At the harmonic transition-state theory on RPBE//rev-vdW-DF2 level, SiF3N(CH3)2* dissociation into N(CH3)2* and SiF3* on the Co/Si-terminated CoSi2(110) surface (remark: a lower path, on which other bonds change too, may exist) shows a log10 kb (s⁻¹ per site, unit coverages) at 300 °C of -1.5 and a log10 of the probability of reaction per surface impingement from the gas at 300 °C of -17.8.

According to harmonic transition-state theory on r²SCAN+rVV10//rev-vdW-DF2, the reaction Rh(MeCp)(chd)* → Rh(cyclo[CH2CHCHCHCHCH])(MeCp)* + H* on Rh(111) (chd: 1,3-cyclohexadiene) (remark: the same calculation in rev-vdW-DF2 missed its lab check on barriers; an adsorbate's ring lies on the surface, and has nearly left its metal; the slab's lower magnetic state isn't used) has a log10 kb (s⁻¹ per site, unit coverages) at 300 °C of -16.2.

According to harmonic transition-state theory on rev-vdW-DF2, the surface reaction CH3OH_ads → CH3_ads + OH_ads on Mo(110) with a Cl precoverage of 5.3 × 10¹⁴ atoms/cm² (1.12 nm² cell) (remark: this method missed its lab check on clean surfaces' barriers; the layer rearranges into a higher form than its reference, and a lower one may exist; a structure isn't fully relaxed; a lower path, on which other bonds change too, may exist) has a log10 kb (s⁻¹ per site, unit coverages) at 300 °C of -7.5.

At the harmonic transition-state theory on optB88-vdW//rev-vdW-DF2 level, the reaction WO2Cl2* → WO2Cl* + Cl* on Si-terminated tetragonal WSi2(112) precovered with 12.9 O per nm² (1.24 nm² cell) (remark: the same calculation in rev-vdW-DF2 missed its lab check on clean surfaces' barriers; the surface itself rearranges; the layer rearranges into a higher form than its reference, and a lower one may exist; may include a further rebuilding of the surface) shows a log10 kb (s⁻¹ per site, unit coverages) at 300 °C of -3.1.

At the harmonic transition-state theory on r²SCAN+rVV10//rev-vdW-DF2 level, the elementary step SiH2I2* → SiHI2* + H* on tetragonal MoSi2(112) (Si termination) with PF3 pre-adsorbed at 4.0 per nm² (1.24 nm² cell) (remark: the same calculation in rev-vdW-DF2 missed its lab check on clean surfaces' barriers; the surface itself rearranges; the layer rearranges into a lower form than its reference; an adsorbed state may be short-lived; the layer has a lower arrangement that the search missed; the search may have missed a lower arrangement of the layer; only an estimate, as no saddle converged; may be too fast, as any rise to the separated fragments isn't counted) shows a log10 kb (s⁻¹ per site, unit coverages) at 300 °C of -7.0.

At the harmonic transition-state theory on RPBE//rev-vdW-DF2 level, the reaction RuCl4* + Si* → RuCl3* + SiCl* on Ru/Si-terminated CsCl-type RuSi(110) precovered with 14.4 Si per nm² (0.97 nm² cell) (remark: the surface itself rearranges; the layer rearranges into a higher form than its reference, and a lower one may exist; an adsorbed state may be short-lived; only an estimate, as no saddle converged) shows a log10 kb (s⁻¹ per site, unit coverages) at 300 °C of -22.5.

According to harmonic transition-state theory on rev-vdW-DF2, the reaction SiH2I2* → SiHI2* + H* on Si-terminated PtSi(011) (axes b < a < c) precovered with 17.7 Pt per nm² (1.58 nm² cell) (remark: this method missed its lab check on clean surfaces' barriers; a pose with a barely broken bond is lower; an adsorbed state may be short-lived; the saddle is mainly another motion than the bond's breaking) has a log10 kb (s⁻¹ per site, unit coverages) at 300 °C of 2.3.

According to harmonic transition-state theory on RPBE//rev-vdW-DF2, NH* dissociation into H* and N* on Ir(211) with 9.1 preadsorbed NH per nm² (1.09 nm² cell) (remark: the layer rearranges into a higher form than its reference, and a lower one may exist; the barrier may be too high, as the path starts above the reactants' lowest state) has a log10 kb (s⁻¹ per site, unit coverages) at 300 °C of 6.0.